Computed values

[r²SCAN] epsilon1-Cu₃Ge (No. 59): thermal pressure coefficient along the a axis at 300 K = 7.8 MPa/K, temperature derivative of thermal pressure in the b direction at 300 K = 8.0 MPa/K, temperature derivative of thermal pressure in the c direction at 300 K = 8.0 MPa/K
[r²SCAN] cotunnite HfO₂ (No. 62): thermal pressure coefficient along the a axis at 300 K = 7.5 MPa/K, temperature derivative of thermal pressure in the b direction at 300 K = 6.5 MPa/K, temperature derivative of thermal pressure in the c direction at 300 K = 4.3 MPa/K
[r2SCAN+rVV10] cristobalite-like GeSe₂ (No. 122): thermal pressure coefficient along the a axis at 300 K = 0.76 MPa/K, temperature derivative of thermal pressure in the b direction at 300 K = 0.76 MPa/K, temperature derivative of thermal pressure in the c direction at 300 K = 0.96 MPa/K
[r²SCAN] AlB2-type HfB2 (P6/mmm): thermal pressure coefficient along the a axis at 300 K = 3.7 MPa/K, temperature derivative of thermal pressure in the b direction at 300 K = 3.7 MPa/K, temperature derivative of thermal pressure in the c direction at 300 K = 3.8 MPa/K